formula  symmetry  case  method  result
Bi2Sr3O4Te2  R-3m  -  rVV10  computed band-gap energy 0.7 eV
V12Mo2SiGe  Fm-3  -  r2SCAN meta-GGA  unit-cell parameter a 9.538 Å; ρ 6.920 g/cc; mean nearest-neighbour distance 2.454 Å
Zn2SrO3  Immm  -  rigid-ion Morse (force field)  bulk modulus K 125 GPa
Al5Mn2Sc  I4/mmm  +1.6% equibiaxial strain in (001), other strain components zero  GGA-PBEsol  computed band-gap energy 0.0 eV